Calculated properties

O vacancy with added H and F near the interface of orthorhombic Hf0.5Zr0.5O2(100) on amorphous SiO2, 0.3 Å into the orthorhombic Hf0.5Zr0.5O2 from interface 1 by HSE06 (remark: one site in one model) => M_tot (spin) for charge state 0 0.00 μB